First-principles data

## bare W(110) as against amorphous SiO$_2$ with 4.1 × 10¹⁴ OH/cm², initial uptake of triethylaluminium after the inhibitor (dimethylamino)trimethylsilane (100 Pa; a full layer wherever it stays), precursor pressure of 10 Pa
transition-state theory on r2SCAN+rVV10 (no better than guessing on published processes) results
remark: this method missed its lab check on sticking probabilities; first steps on ideal surfaces, not a film's selectivity; one patch of a glass that a learned potential made; the slab has a lower form; this approach missed its lab check on selectivity; uptake on SiO2 may be too high; uptake on W(110) is rough
log10 of the relative uptake rate on W(110) versus SiO$_2$ at 150 °C: 13.2
log10 of the relative uptake rate on W(110) versus SiO$_2$ at 250 °C: 10.8